Calculated properties

| Formula | System | Functional | Remark | Formation energy from the neutral site as built, charge 0 [eV] |
|---|---|---|---|---|
| regular Si atom (as a self-trapping site) near the interface of HfO2/SiO2 on Si(110) | 0.2 Å into the amorphous HfO2 from interface 3, the second interface of SiO2 with HfO2, at a site bonded to 4 O, Fermi level at the VBM of Si | HISS | one site in one model; not checked against measurements | 0.00 |